r2SCAN predicts that the (110) surface of W (Im-3m) (17.9 Å film) (remark: doubtful: it includes the strain energy of another functional's geometry) has a γ_surf of 3.43 J/m2. Experiment gives W (Im-3m) a mean surface energy of 2.8 J/m² (solid-vapor surface).

PW91 predicts that ScInSi2O7 (C2) has a calculated E_gap of 3.37 eV.

PBE+D3(BJ) gives a sheet of AgAlCl4 (C2/m) (3 layers) a ⟨d_NN⟩ of 2.389 angstrom, a thickness between the outermost atoms of 14.10 angstrom and an average interlayer spacing of 5.673 angstrom.

r²SCAN+rVV10 predicts that TeSe₁₁ (C2) has a highest Γ-point phonon frequency of the simulation cell of 243.8 cm^-1 and an alloy formation energy referenced to the P3121 phases of tellurium and selenium of 2.554 meV per atom.

LDA predicts that the titanium nickel silicide TiNiSi₂ (P4/mmm) has a bulk modulus B_0 of 179 GPa.

SevenNet-l3i5 (machine-learned potential) gives B₄P₃N (P4̄3m) a ΔE_f of -0.30 eV atom⁻¹.

PBEsol predicts that Ga2AlP2Sb (P3m1) has a calculated energy separation between the highest filled and lowest empty states of 0.000 eV.

MACE-MPA-0 (machine-learned potential) gives the (110) face of tungsten molybdenum nitride WMoN (I4₁md) (4.5-Å-thick slab) a γ_surf of 2.27 J/m2.

AM05 gives a neutral sulfur monovacancy in aluminum sulfide Al₃S₄ (Fd3̄m) (aluminum-rich, 56 atoms/cell) (remark: doubtful) a defect formation energy of 0.64 eV.

PBE gives SnSi₃CGe₃ (P3m1) a DOS near E_F (about ±0.4 eV) of 0.063 states/eV per atom.

PW91 predicts that the yttrium scandium indium nitride YSc₂In₂N₅ (Imm2) (remark: doubtful: it includes the strain energy of another functional's geometry) has a ΔE_f of -0.98 eV atom⁻¹.

PBE predicts that TaWN2 (Pmm2) has a DOS near E_F (about ±0.4 eV) of 0.383 states/eV per atom.

r2SCAN predicts that Mn₂V₂O₇ (manganese(II) pyrovanadate) (C2/m) has a θ_D from the mean sound velocity of 453.6 K.

PBE predicts that indium incorporated on the silicon sublattice (next to 4 Si) in SnCSi₆ (P4̄2m) (16.7% In-doped) has a length of lattice vector c of 5.296 angstrom, a doped-site bond distance d_avg, averaged over the 4 nearest neighbours of 2.591 angstrom and a volume change per atom of 7.386 %.

LDA predicts that the (100) face of calcium cobalt phosphide CaCo₂P₂ (I4/mmm) (7.6-Å-thick slab) (remark: doubtful: it includes the strain energy of another functional's geometry) has a γ_surf of 1.64 J/m2.

vdW-DF2 gives the (112̄0) face of cadmium manganese telluride CdMnTe₂ (R3m) (4.6-Å-thick slab) (remark: not the ground state) a maximum site-projected spin moment of 4.677 Bohr magnetons.